NaCaIrH6 [F-43m], neutral hydrogen vacancy defect (VH), supercell of 72 atoms by HSE06 -> calculated widest band gap in the vicinity of the Fermi level 1.778 eV, calculated energy gap between occupied and unoccupied states 1.680 eV, net spin magnetic moment per cell 1 μ_B, largest atomic spin magnetic moment 0.132 μ_B
VMo4Ir5 [P4/mmm], (110) surface, 5.8 Å film by r2SCAN -> E_vac − EF 4.72 eV